{"compound": "MnNi9Ge2", "space_group": "P4/mmm", "method": "DFT-r2SCAN", "electrons per atom (filled shells, Mn 3d)": 5.7, "band centre from the Fermi level (filled shells, Mn 3d) [eV]": -2.65, "electrons per atom (filled shells, Ni 3d)": 8.8, "band centre from the Fermi level (filled shells, Ni 3d) [eV]": -2.13, "electrons per atom (filled shells, Ge 4s)": 1.5, "band centre from the Fermi level (filled shells, Ge 4s) [eV]": -9.84}
{"compound": "Y3Mg3CuGa2", "space_group": "P-62m", "method": "DFT-r2SCAN", "electrons per atom (filled shells, Y 4d)": 2.2, "band centre from the Fermi level (filled shells, Y 4d) [eV]": -1.46, "electrons per atom (filled shells, Cu 3d)": 9.8, "band centre from the Fermi level (filled shells, Cu 3d) [eV]": -3.01, "electrons per atom (filled shells, Ga 4s)": 1.3, "band centre from the Fermi level (filled shells, Ga 4s) [eV]": -6.12}
{"compound": "TlCeCdBr6", "space_group": "P-31c", "method": "r2SCAN+U", "electrons per atom (filled shells, Cd 4d)": 10, "band centre from the valence band top (filled shells, Cd 4d) [eV]": -8.07, "electrons per atom (filled shells, Br 4p)": 5.5, "band centre from the valence band top (filled shells, Br 4p) [eV]": -2.24}
{"compound": "NaNiAl3Cl12", "space_group": "P21/c", "method": "r2SCAN+U+rVV10", "electrons per atom (filled shells, Ni 3d)": 8.3, "band centre from the valence band top (filled shells, Ni 3d) [eV]": -2.91, "electrons per atom (filled shells, Al 3p)": 1.5, "electrons per atom (filled shells, Cl 3p)": 5.5, "band centre from the valence band top (filled shells, Cl 3p) [eV]": -1.55}
{"compound": "La2AgAu3Ge4", "space_group": "P-4m2", "method": "DFT-r2SCAN", "electrons per atom (filled shells, Au 5d)": 9.5, "band centre from the Fermi level (filled shells, Au 5d) [eV]": -5.46, "electrons per atom (filled shells, Ge 4s)": 1.5, "band centre from the Fermi level (filled shells, Ge 4s) [eV]": -8.69, "electrons per atom (filled shells, Ge 4p)": 3.0, "band centre from the Fermi level (filled shells, Ge 4p) [eV]": -3.36}
{"compound": "Ba5Sb2OS", "space_group": "P4/mmm", "method": "r2SCAN+rVV10", "electrons per atom (filled shells, O 2p)": 5.3, "band centre from the valence band top (filled shells, O 2p) [eV]": -2.88, "electrons per atom (filled shells, S 3p)": 5.4, "band centre from the valence band top (filled shells, S 3p) [eV]": -2.37}
{"compound": "YPdAs", "space_group": "P-62m", "method": "DFT-r2SCAN", "electrons per atom (filled shells, Y 4d)": 2.1, "electrons per atom (filled shells, Pd 4d)": 9.3, "band centre from the Fermi level (filled shells, Pd 4d) [eV]": -3.23, "electrons per atom (filled shells, As 4s)": 1.5, "band centre from the Fermi level (filled shells, As 4s) [eV]": -11.75, "electrons per atom (filled shells, As 4p)": 3.8}
{"compound": "Ba4Zr3O10", "space_group": "I4/mmm", "method": "DFT-r2SCAN", "electrons per atom (filled shells, Ba 5p)": 5.9, "band centre from the valence band top (filled shells, Ba 5p) [eV]": -10.63, "electrons per atom (filled shells, Zr 4d)": 1.9, "band centre from the valence band top (filled shells, Zr 4d) [eV]": -2.61, "electrons per atom (filled shells, O 2p)": 5.1, "band centre from the valence band top (filled shells, O 2p) [eV]": -1.52}
{"compound": "PbU2S5", "space_group": "P21/c", "method": "DFT-r2SCAN", "electrons per atom (filled shells, Pb 6s)": 1.9, "band centre from the valence band top (filled shells, Pb 6s) [eV]": -7.64, "electrons per atom (filled shells, Pb 6p)": 1.4, "electrons per atom (filled shells, U 6d)": 2.3, "electrons per atom (filled shells, U 5f)": 2.8, "band centre from the valence band top (filled shells, U 5f) [eV]": -1.02}
{"compound": "Be3(AsO4)2·2H2O", "space_group": "C2/c", "method": "DFT-r2SCAN", "electrons per atom (filled shells, H 1s)": 0.4, "band centre from the valence band top (filled shells, H 1s) [eV]": -6.83, "electrons per atom (filled shells, As 4s)": 0.6, "band centre from the valence band top (filled shells, As 4s) [eV]": -8.44, "electrons per atom (filled shells, As 4p)": 1.2, "band centre from the valence band top (filled shells, As 4p) [eV]": -4.61}
{"compound": "SrCaPb2Cl8", "space_group": "P2/m", "method": "r2SCAN+rVV10", "electrons per atom (filled shells, Pb 6s)": 2.0, "band centre from the valence band top (filled shells, Pb 6s) [eV]": -5.81, "electrons per atom (filled shells, Pb 6p)": 1.2, "electrons per atom (filled shells, Cl 3p)": 5.6, "band centre from the valence band top (filled shells, Cl 3p) [eV]": -1.80}
{"compound": "CaAgGaF6", "space_group": "P-31c", "method": "DFT-r2SCAN", "electrons per atom (filled shells, Ag 4d)": 10, "band centre from the valence band top (filled shells, Ag 4d) [eV]": -0.57, "electrons per atom (filled shells, Ga 4s)": 0.4, "band centre from the valence band top (filled shells, Ga 4s) [eV]": -7.16, "electrons per atom (filled shells, Ga 4p)": 0.5, "band centre from the valence band top (filled shells, Ga 4p) [eV]": -5.29}
{"compound": "Ca6VN5", "space_group": "P6_3/mcm", "method": "DFT-r2SCAN", "electrons per atom (filled shells, V 3d)": 3.5, "band centre from the valence band top (filled shells, V 3d) [eV]": -2.51, "electrons per atom (filled shells, N 2p)": 4.7, "band centre from the valence band top (filled shells, N 2p) [eV]": -2.19}
{"compound": "C20H36Cl2CuN12O8", "space_group": "P-1", "method": "r2SCAN+rVV10", "electrons per atom (filled shells, N 2p)": 3.5, "band centre from the valence band top (filled shells, N 2p) [eV]": -5.64, "electrons per atom (filled shells, H 1s)": 0.6, "band centre from the valence band top (filled shells, H 1s) [eV]": -6.34, "electrons per atom (filled shells, Cl 3p)": 1.4, "band centre from the valence band top (filled shells, Cl 3p) [eV]": -9.20}
{"compound": "Ti3C2S", "space_group": "P6_3/mmc", "method": "DFT-r2SCAN", "electrons per atom (filled shells, Ti 3d)": 2.8, "band centre from the Fermi level (filled shells, Ti 3d) [eV]": -3.38, "electrons per atom (filled shells, C 2p)": 3.4, "band centre from the Fermi level (filled shells, C 2p) [eV]": -3.60, "electrons per atom (filled shells, S 3p)": 4.7, "band centre from the Fermi level (filled shells, S 3p) [eV]": -5.17}
{"compound": "Ba2Mn(AsO4)2", "space_group": "P2_1/c", "method": "r2SCAN+U", "electrons per atom (filled shells, Ba 5p)": 5.9, "band centre from the valence band top (filled shells, Ba 5p) [eV]": -11.52, "electrons per atom (filled shells, Mn 3d)": 5.2, "band centre from the valence band top (filled shells, Mn 3d) [eV]": -2.13, "electrons per atom (filled shells, As 4s)": 0.5, "band centre from the valence band top (filled shells, As 4s) [eV]": -8.97}
{"compound": "HfNTe", "space_group": "Pmmn", "method": "r2SCAN+rVV10", "electrons per atom (filled shells, Te 5p)": 4.3, "band centre from the Fermi level (filled shells, Te 5p) [eV]": -1.78}
{"compound": "Sc4O", "space_group": "Cmce", "method": "DFT-r2SCAN", "electrons per atom (filled shells, Sc 3d)": 1.8, "band centre from the Fermi level (filled shells, Sc 3d) [eV]": -1.20, "electrons per atom (filled shells, O 2p)": 5.0, "band centre from the Fermi level (filled shells, O 2p) [eV]": -6.57}
{"compound": "CaAgVO4", "space_group": "Pnma", "method": "DFT-r2SCAN", "electrons per atom (filled shells, Ag 4d)": 9.9, "band centre from the valence band top (filled shells, Ag 4d) [eV]": -1.84, "electrons per atom (filled shells, V 3d)": 3.0, "band centre from the valence band top (filled shells, V 3d) [eV]": -4.13, "electrons per atom (filled shells, O 2p)": 5.0, "band centre from the valence band top (filled shells, O 2p) [eV]": -3.12}
{"compound": "Y4PtZn2Al", "space_group": "R-3m", "method": "DFT-r2SCAN", "electrons per atom (filled shells, Al 3p)": 2.6, "band centre from the Fermi level (filled shells, Al 3p) [eV]": -1.99}
{"compound": "(H3O)2UF6", "space_group": "C2/m", "method": "r2SCAN+rVV10", "electrons per atom (filled shells, H 1s)": 0.4, "band centre from the valence band top (filled shells, H 1s) [eV]": -10.73, "electrons per atom (filled shells, F 2p)": 5.5, "band centre from the valence band top (filled shells, F 2p) [eV]": -5.51}
{"compound": "LaRh2Ge2", "space_group": "I4/mmm", "method": "DFT-r2SCAN", "electrons per atom (filled shells, La 5d)": 2.1, "band centre from the Fermi level (filled shells, La 5d) [eV]": -2.84, "electrons per atom (filled shells, La 4f)": 0.2, "band centre from the Fermi level (filled shells, La 4f) [eV]": -2.14, "electrons per atom (filled shells, Rh 4d)": 8.3, "band centre from the Fermi level (filled shells, Rh 4d) [eV]": -3.10}
{"compound": "Mn6FeZnN2", "space_group": "P4/mmm", "method": "DFT-r2SCAN", "electrons per atom (filled shells, Mn 3d)": 5.6, "band centre from the Fermi level (filled shells, Mn 3d) [eV]": -3.25, "electrons per atom (filled shells, Fe 3d)": 6.7, "band centre from the Fermi level (filled shells, Fe 3d) [eV]": -2.88, "electrons per atom (filled shells, Zn 3d)": 10, "band centre from the Fermi level (filled shells, Zn 3d) [eV]": -7.54}
{"compound": "Hf2PdZn3", "space_group": "P6/mmm", "method": "DFT-r2SCAN", "electrons per atom (filled shells, Hf 5d)": 3.4, "band centre from the Fermi level (filled shells, Hf 5d) [eV]": -2.22, "electrons per atom (filled shells, Pd 4d)": 9.3, "band centre from the Fermi level (filled shells, Pd 4d) [eV]": -3.66, "electrons per atom (filled shells, Zn 3d)": 9.9, "band centre from the Fermi level (filled shells, Zn 3d) [eV]": -7.39}